DFT results

| Crystal | System | Functional | Remark | Intrinsic E_c from the steepest slope of the path (forward) [MV/cm] | Backward intrinsic coercive field (maximum-slope estimate from the switching path) [MV/cm] |
|---|---|---|---|---|---|
| magnesium-doped wurtzite BeO (25% of cation sites) | stress-free, one quasi-random Be36Mg12O48 cell, uniform polarization reversal through the layered hexagonal structure | r2SCAN | the same calculation in r2SCAN+rVV10 missed its lab check; real films switch at far lower fields | 38.0 | 36.1 |
| polar orthorhombic (Pca21) Hf0.5Zr0.5O2 with La on 6.25% of the cation sites and Ta on 6.25% of the cation sites | (001) film at -2% biaxial strain, one quasi-random Hf14Zr14La2Ta2O64 cell, uniform polarization reversal with the polar and spacer layers swapping roles | r2SCAN+rVV10 | this method missed its lab check; real films switch at far lower fields | 12.0 | 12.3 |